Compound; Case; Method; C_Q(⁶⁹Ga) [MHz]; Voronoi atomic spin population ρ [electrons]
α-gallium mononitride; Pd-for-Ga substitution (Pd_Ga), charge 0, spin 3/2, about C3v symmetry, nucleus: Ga with 4 N at 1.94 to 1.95 Å, 3.21 Å from the atom with the most spin, mean of 3 alike; r2SCAN on HSE06 geometries; 3.98; 0.004